Computed values

Within r2SCAN meta-GGA, HfTiCr₄ (space group No. 51) (-3% uniaxial strain along [100]) is found to have an a-axis length of 4.765 angstrom, a lattice parameter b of 4.942 angstrom, a lattice parameter c of 7.036 angstrom, a density of 8.706 g/cm³, a mean nearest-neighbor separation of 2.547 angstrom and a shortest Hf–X distance (X in the first shell) of 2.835 angstrom.
Au₂HfSSe₂ (space group No. 12) was studied in DFT (PBEsol) (remark: doubtful: the gap is so narrow that the bands may be inverted), where its effective mass of electrons equals 0.26 m₀.
Ca₂ScVO₆ (space group No. 123) was studied in r2SCAN meta-GGA, where its DOS within ~0.2 eV of EF equals 0.085 states/eV per atom.
TiReSe₄ (space group No. 10) was studied in MVS, where its DOS within ~0.2 eV of EF equals 0.459 states/eV per atom.
Hf₃NbO₈ (space group No. 115) (-1.5% biaxial strain in the (001) plane) was studied in DFT (PBEsol), where its V/N equals 10.4 Å³ per atom.
Within r2SCAN meta-GGA, Co₅PdNi₂ (space group No. 160) is found to have a net magnetization of 1.38 μ_B/atom.
Au₃Cu (space group No. 11) was studied in r2SCAN meta-GGA, where its minimum nearest-neighbour distance for Au equals 2.786 angstrom.
CoPt₇ (space group No. 225) (-1% biaxial strain in the (001) plane) was studied in PBEsol+DMFT, where its largest persistent d-electron local moment in the paramagnet equals 1.873 μB and its largest unscreened (instantaneous) d-shell local moment equals 2.000 μB.